interstitial H in non-crystalline In-Ge oxide of metal ratio In:Ge = 5:1 (site mean) was studied in HSE06 (relaxed in HSE06) (remark: a learned potential made the glass; not checked against measurements; some of its traps are shallow in r2SCAN, and may ionise in a larger cell), where its formation energy difference ΔE_f (OH adjacent to two trapped electrons − hydride, q = -1) equals -0.70 eV.
interstitial hydrogen in amorphous indium aluminum zinc oxide (In:Al:Zn = 3:1:2) (site mean) was studied in HSE06 hybrid DFT (remark: a learned potential made the glass; not checked against measurements; some of its traps are shallow in r2SCAN, and may ionise in a larger cell), where its formation energy difference ΔE_f (OH adjacent to two trapped electrons − hydride, q = -1) equals -0.58 eV.